Crystal  Space group  Functional  Result
ZrW$_{2}$S$_{2}$Se$_{4}$  P$\bar{3}$m1, #164  HISS  calculated band gap 0.00 eV
Ta$_{2}$Ti$_{4}$C$_{3}$  P3m1, #156  SevenNet-0 (machine-learned potential)  lowest optical phonon at the zone centre (negative if imaginary) 42.89 cm⁻¹
CsRbCa$_{2}$P$_{2}$  P4mm, #99  TPSS  mean electron mass 0.28 electron masses
RbK3Na2P2  No. 156  HSE06  lowest optical phonon at the zone centre (negative if imaginary) 60.74 cm⁻¹